Calculated properties

| Formula | Symmetry | Method | Remark | Result |
|---|---|---|---|---|
| orthorhombic Sr$_2$GaSi$_3$ | Fmmm, #69 | DFT (r2SCAN) | - | plasma energy ħω_p 4.21 eV; root-mean-square Fermi velocity 6.05 ×10⁵ m/s; ρλ 17.7 ×10⁻¹⁶ Ω m²; lowest plasma frequency ω$_p$ 2.85 eV; maximum plasma frequency 4.75 eV; resistivity–mean free path product along the best axis 14.3 ×10⁻¹⁶ Ω m² |
| KLiHg2F8 | P-1 | DFT (r2SCAN) | - | separation of the two highest valence bands in the VBM spin channel 0.00 eV |
| KH2PO4 | P-1 | DFT (r2SCAN) | - | elastic stiffness constant C$_{24}$ 1.9 GPa; elastic stiffness constant C$_{25}$ 0.0 GPa; elastic stiffness constant C$_{26}$ 7.4 GPa; elastic stiffness constant C$_{34}$ 3.3 GPa; elastic stiffness constant C$_{35}$ 2.8 GPa; elastic stiffness constant C$_{36}$ -1.5 GPa |
| monoclinic P$_2$Te$_3$O$_{11}$ | P2$_1$/c, #14 | hybrid DFT (HSE06) | - | calculated smallest direct gap 4.87 eV; calculated band gap with SOC 4.78 eV; calculated E$_g$^dir (with SOC) 4.78 eV |
| hexagonal BaAuBi | P-6m2, #187 | r2SCAN+rVV10 | metallic, and in good metals electrons carry most of the heat | B/G ratio 2.03; speed of sound (longitudinal) 2.91 km s⁻¹; transverse sound velocity 1.59 km s⁻¹; v$_m$ 1.77 km s⁻¹; T$_D$ 165 K; amorphous limit of the lattice thermal conductivity 0.33 W/m-K |
| Cs2CaCl4 | I4/mmm | r2SCAN+rVV10 | - | energy offset between the first and second valence bands 0.00 eV |
| rhombohedral TaHPo$_2$ | R3m, #160 | r2SCAN+rVV10 | - | ab-plane hole mass 0.51 m_e; hole effective mass along the c axis 3.2 m_e |
| hexagonal SrPd$_3$AgIn | P-6m2, #187 | DFT (r2SCAN) | - | absolute value of eQV_zz/h at the indium nucleus 314 MHz; position of the highest-frequency peak in the indium NQR spectrum 52.3 MHz |
| monoclinic YSbAs$_2$ | Pm, #6 | r2SCAN+rVV10 | - | ε$_1$ at 633 nm 18; imaginary part of the dielectric constant at a wavelength of 633 nm 27 |
| C10H16Cl2Si2 | P21/c | hybrid DFT (HSE06) | - | calculated band-gap energy 5.30 eV |
| orthorhombic Hf$_2$Zn$_2$Al | Cmmm, #65 | DFT (r2SCAN) | - | elastic stiffness constant C$_{11}$ 219 GPa; elastic stiffness constant C$_{12}$ 66.8 GPa; elastic stiffness constant C$_{13}$ 91.5 GPa; elastic stiffness constant C$_{22}$ 225 GPa; elastic stiffness constant C$_{23}$ 77.4 GPa; elastic stiffness constant C$_{33}$ 182 GPa |
| Ni2RhGa | I-4m2 | DFT (r2SCAN) | - | V$_{zz}$ at the Rh nucleus 2.91 ×10²¹ V/m²; asymmetry parameter η of the Rh EFG tensor 0.00; V$_{zz}$ at the Ga nucleus -1.76 ×10²¹ V/m²; asymmetry parameter η of the Ga EFG tensor 0.00; absolute value of eQV_zz/h at the gallium nucleus 7.28 MHz; position of the highest-frequency peak in the gallium NQR spectrum 3.64 MHz |
| triclinic C$_{24}$H$_{18}$N$_4$O$_6$PdS$_2$ | P-1, #2 | r2SCAN+rVV10 | - | V$_{zz}$ at the S nucleus 3.10 ×10²¹ V/m²; asymmetry parameter η of the S EFG tensor 0.24; absolute value of eQV_zz/h at the sulfur nucleus 5.20 MHz; position of the highest-frequency peak in the sulfur NQR spectrum 2.63 MHz |
| monoclinic TlCuUTe$_4$ | P2$_1$/m, #11 | r2SCAN+rVV10 | - | number of electrons in occupied 6s states per Tl atom 1.9; centroid of the occupied Tl 6s PDOS (E$_F$ = 0) -4.85 eV; number of electrons in occupied 6p states per Tl atom 1.1; number of electrons in occupied 3d states per Cu atom 9.7; centroid of the occupied Cu 3d PDOS (E$_F$ = 0) -2.61 eV; number of electrons in occupied 6d states per U atom 2.7 |
| tetragonal Sc$_3$AuAl$_2$ | P4/mmm, #123 | DFT (r2SCAN) | - | shear modulus G 40.1 GPa; E 105 GPa; Poisson's ratio 0.31; density 5.52 g/cc; bulk modulus (K) 90.6 GPa; universal anisotropic index 3.4 |
| monoclinic Sc$_2$Pd$_3$Ge$_2$ | C2/m, #12 | DFT (r2SCAN) | - | number of electrons in occupied 3d states per Sc atom 1.7; centroid of the occupied Sc 3d PDOS (E$_F$ = 0) -2.41 eV; number of electrons in occupied 4d states per Pd atom 9.3; centroid of the occupied Pd 4d PDOS (E$_F$ = 0) -3.48 eV; number of electrons in occupied 4s states per Ge atom 1.4; centroid of the occupied Ge 4s PDOS (E$_F$ = 0) -9.32 eV |
| UCoH6 | R-3m | DFT (r2SCAN) | - | absolute value of eQV_zz/h at the hydrogen nucleus 0.065 MHz; position of the highest-frequency peak in the hydrogen NQR spectrum 0.057 MHz |
| CsBa2ReO6 | R-3 | DFT (r2SCAN) | - | Re–O nearest-neighbor distance 1.88 Å; Ba–O nearest-neighbor distance 2.63 Å; Cs–O nearest-neighbor distance 2.93 Å |
| ZrRhPtIn | F-43m | DFT (r2SCAN) | - | interband contribution to ε$_2$ at 0.5 eV 47; interband contribution to ε$_2$ at 0.75 eV 49; interband contribution to ε$_2$ at 1 eV 35; interband contribution to ε$_2$ at 1.25 eV 13; interband contribution to ε$_2$ at 1.5 eV 8.4; interband contribution to ε$_2$ at 2 eV 11 |
| hexagonal ScPtSn | P-62c, #190 | DFT (r2SCAN) | - | R(450 nm) 52 %; R(550 nm) 52 %; R(633 nm) 52 %; R(650 nm) 53 % |
| monoclinic Sc$_2$Cr$_2$O$_7$ | C2/m, #12 | DFT (r2SCAN) | - | site-averaged Cr spin moment (incl. induced contributions) 1.86 Bohr magnetons |
| TiMoNi6 | Pmm2 | DFT (r2SCAN) | - | interband contribution to ε$_2$ at 3 eV 27; interband contribution to ε$_2$ at 5 eV 8.3 |
| Sr2Ca2IrO6 | C2 | DFT (r2SCAN) | - | saturation magnetic polarisation J$_s$ 0.077 T |
| cubic Ti$_4$Rh$_7$Si$_6$ | Im-3m, #229 | DFT (r2SCAN) | - | plasma energy ħω_p 1.91 eV; root-mean-square Fermi velocity 2.44 ×10⁵ m/s; ρλ 34.4 ×10⁻¹⁶ Ω m² |